DD-PBE0 on HSE06 geometries run on cubic Y2O3, Ti dopant on an Y site (Ti_Y), charge 0, spin 1/2, on the Y site with 6 O at a mean 2.28 Å, about S6 symmetry, nucleus: Y with 6 O at 2.25 to 2.32 Å, 3.46 Å from the atom with the most spin, mean of 6 alike (remark: hardly checked against measurements for such a metal; the isotropic part lacks core polarization) finished: isotropic part of the ⁸⁹Y hyperfine tensor = -1.06 MHz, ⁸⁹Y dipolar hyperfine coupling constant T (A∥ = A_iso + 2T) = -0.10 MHz